DFT results

Q: What does PBEsol give for B2 PtTi?
A: The formation energy is -0.78 eV per atom.

Task: estimate the MACE-MPA-0 (machine-learned potential) result for monoclinic Zn₃NaRbO₄ in Cm.
Answer: formation energy -1.51 eV per atom

Task: estimate the HSE06 result for tetragonal PtCr₂WC in P4/mmm.
Answer: formation energy 0.03 eV per atom

Q: What does LDA give for monoclinic WPbBa₂O₆ in C2/m (remark: doubtful: it includes the strain energy of another functional's geometry)?
A: The formation energy is -2.65 eV per atom.

Q: What does rev-vdW-DF2 give for trigonal TiHfS₂Se₂ in P3̄m1?
A: The formation energy is -1.37 eV per atom.

Task: estimate the rev-vdW-DF2 result for trigonal Al₄Ga₂N₃P₃ in P3m1.
Answer: formation energy -0.66 eV per atom

Task: estimate the optPBE-vdW result for KBe4As3 in P4/mmm.
Answer: formation energy -0.30 eV per atom

Task: estimate the LDA result for Pd3Ag2Pb in Cmmm (remark: doubtful: it includes the strain energy of another functional's geometry).
Answer: formation energy -0.15 eV per atom